Computed values

r²SCAN predicts that a neutral Y-on-Sc antisite defect (Y$_{Sc}$) in Sc$_{4}$Y (C2/m) (30-atom cell) has a mean outward shift of the defect site's first shell of neighbours of 0.038 Å and a largest shift of a host atom of 0.059 Å.
r2SCAN+D3(BJ) predicts that a neutral S-on-Mo antisite (next to 3 S and 3 Se) in WMo2S3Se3 (P3m1) (36-atom cell) has a mean outward shift of the defect site's first shell of neighbours of 0.093 Å and a largest shift of a host atom of 0.126 Å.